First-principles data

Compound & Space group & System & Method & Result \\
\hline
CaIn2 & P6_3/mmc & - & r2SCAN meta-GGA & density of states N(E) averaged over approximately EF ± 0.4 eV 0.140 states/eV per atom \\
ordered Ta0.5Nb0.5P & Pmm2 & - & DFT (PBEsol) & average volume per atom 15.5 A^3/atom \\
TiTaW2 & P-3m1 & - & LAK & density of states N(E) averaged over approximately EF ± 0.4 eV 0.970 states/eV per atom \\
NiCoAl2 & P4/mmm & - & DFT (PBE) & density of states N(E) averaged over approximately EF ± 0.2 eV 0.594 states/eV per atom; mean carrier speed at the Fermi energy 3.464 10⁵ m/s \\
Li2PbTiSe4 & Pmm2 & - & DFT (PBE) & enthalpy of formation -0.93 eV atom⁻¹ \\
ordered Sn0.2Si0.8C & R3m & - & PW91 & mh* (harmonic average over directions) 0.606 m_0 \\
AlB3N3P & Cm & +1% biaxial strain in the (001) plane & HSE06@PBE & theoretical lowest direct bandgap 2.120 eV \\
AgCuAl3 & P2/m & +1% uniaxial strain along [100] & PET-OMat-S (machine-learned potential) & average volume per atom 16.6 A^3/atom \\